First-principles data

* V8Au [I4/mmm], -2% biaxial strain in the (001) plane: PET-OMat-S (machine-learned potential) elastic strain energy 8.344 meV per atom, average in-plane stress (tensile positive) -4.933 GPa
* MgZn4S4Se [R3m], +3% biaxial strain in the (0001) plane: PET-OMat-S (machine-learned potential) elastic strain energy 14.53 meV per atom, average in-plane stress (tensile positive) 3.456 GPa
* YTeBr [Pmmn], +2% biaxial strain in the (001) plane: rVV10 elastic strain energy 7.067 meV per atom, average in-plane stress (tensile positive) 1.557 GPa
* hexagonal LiO [P63/mmc], -1.5% uniaxial strain along [11-20]: WC elastic strain energy 0.843 meV per atom, uniaxial stress (tension positive) -2.277 GPa
* hcp Ti, +1% uniaxial strain along [11-20], other dimensions held: MEAM (force field) elastic strain energy 0.911 meV per atom, uniaxial stress (tension positive) 1.635 GPa
* Rb4ClBr3 [Pm-3m], +2.4% uniaxial strain along [110]: BEEF-vdW elastic strain energy 0.914 meV per atom, uniaxial stress (tension positive) 0.319 GPa
* Ga2GeTe [I-42d], +2% biaxial strain in the (001) plane: optPBE-vdW elastic strain energy 4.640 meV per atom, average in-plane stress (tensile positive) 1.316 GPa
* HfTi2Te6 [P-31m], -3% biaxial strain in the (0001) plane, other dimensions held: r2SCAN+D3(BJ) (remark: doubtful: two programs disagree under rVV10) elastic strain energy 17.78 meV per atom
* GaAlPSb [Pmm2], +3% biaxial strain in the (010) plane: MS0 elastic strain energy 23.15 meV per atom, average in-plane stress (tensile positive) 4.180 GPa
* CdInPS [R3m], -2.4% uniaxial strain along [0001]: DFT (PBEsol) elastic strain energy 4.379 meV per atom, uniaxial stress (tension positive) -2.087 GPa
* MgSc2Pd3 [P4/mmm], +2.4% uniaxial strain along [110]: DFT (PBEsol) elastic strain energy 3.962 meV per atom, uniaxial stress (tension positive) 3.066 GPa
* wurtzite GaAs [P63mc], -0.5% biaxial strain in the (11-20) plane: DFT (PBEsol) elastic strain energy 0.630 meV per atom, average in-plane stress (tensile positive) -0.763 GPa
* InAl3P3As [Pmm2], +0.75% biaxial strain in the (001) plane: GFN1-xTB (tight binding) elastic strain energy 0.617 meV per atom, average in-plane stress (tensile positive) 0.579 GPa
* Zn2SSe [P3m1], +1% biaxial strain in the (0001) plane, other dimensions held: DFT (PBEsol) elastic strain energy 1.828 meV per atom, average in-plane stress (tensile positive) 1.617 GPa
* chalcopyrite MgSiAs2 [I-42d], +1.6% biaxial strain in the (100) plane: DFT (r2SCAN) elastic strain energy 3.553 meV per atom, average in-plane stress (tensile positive) 1.511 GPa
* MgBi4O8 [P-1], +2% biaxial strain in the (001) plane: PET-OMAD-S+D3(BJ) (machine-learned potential) elastic strain energy 6.369 meV per atom, average in-plane stress (tensile positive) 3.341 GPa
* tetragonal KN3, -3% uniaxial strain along [100]: PET-OMAD-S (machine-learned potential) elastic strain energy 1.786 meV per atom, uniaxial stress (tension positive) -1.167 GPa
* tetragonal SrTiO3, +2% uniaxial strain along [100]: rigid-ion Morse (force field) (remark: doubtful) elastic strain energy 3.677 meV per atom, uniaxial stress (tension positive) 4.811 GPa
* Ba2GeO4 [I4/mmm], +2% uniaxial strain along [001]: PBEsol+D3 elastic strain energy 2.775 meV per atom, uniaxial stress (tension positive) 2.931 GPa
* orthorhombic tridymite (SiO2) [C2221], -3% uniaxial strain along [001]: Vashishta (force field) elastic strain energy 1.730 meV per atom, uniaxial stress (tension positive) -1.344 GPa
* SrNiSi [P4/nmm], +0.5% biaxial strain in the (001) plane: CHGNet 0.3.0 (machine-learned potential) (remark: doubtful: it relaxed to a cell whose proportions differ from the given one's by over 8%) elastic strain energy 0.319 meV per atom, average in-plane stress (tensile positive) 0.379 GPa
* MgCN2 [P63/mmc], -2.4% uniaxial strain along [1-100]: SevenNet-l3i5 (machine-learned potential) elastic strain energy 2.060 meV per atom, uniaxial stress (tension positive) -2.462 GPa
* CsKIn2O2 [Cm], +2.4% shear strain between [001] and [010]: DFT (PBEsol) elastic strain energy 0.769 meV per atom, shear stress component 0.410 GPa
* CsRbK2Au2Sb2 [Pm], -1.5% biaxial strain in the (001) plane, other dimensions held: DFT (PBEsol) elastic strain energy 1.801 meV per atom, average in-plane stress (tensile positive) -0.560 GPa
* InGa2P3 [I-4m2], -1.2% biaxial strain in the (001) plane: DFT (PBEsol) elastic strain energy 2.511 meV per atom, average in-plane stress (tensile positive) -1.492 GPa
* BiInO3 [Pna21], +0.5% biaxial strain in the (010) plane: DFT (PBEsol) elastic strain energy 0.359 meV per atom, average in-plane stress (tensile positive) 0.812 GPa
* zircon-type YVO4, +3% shear strain between [001] and [100]: r2SCAN+D3(BJ) elastic strain energy 1.840 meV per atom, shear stress component 1.488 GPa
* SrGeF6 [Fm-3m], +2.4% biaxial strain in the (111) plane, other dimensions held: DFT (PBEsol) elastic strain energy 7.000 meV per atom, average in-plane stress (tensile positive) 2.377 GPa
* BaSiF6 [Fm-3m], +1.5% biaxial strain in the (001) plane: PET-MAD-S 1.6 (machine-learned potential) elastic strain energy 3.386 meV per atom, average in-plane stress (tensile positive) 1.717 GPa
* BaSbO3 [R-3], -2.25% biaxial strain in the (11-20) plane: DFT (r2SCAN) elastic strain energy 10.65 meV per atom, average in-plane stress (tensile positive) -5.263 GPa
* In5As4Sb [I-4m2], +0.8% uniaxial strain along [001]: DFT (r2SCAN) elastic strain energy 0.295 meV per atom, uniaxial stress (tension positive) 0.395 GPa
* zinc-blende CdSe, -1% biaxial strain in the (110) plane: DFT (r2SCAN) elastic strain energy 1.580 meV per atom, average in-plane stress (tensile positive) -0.757 GPa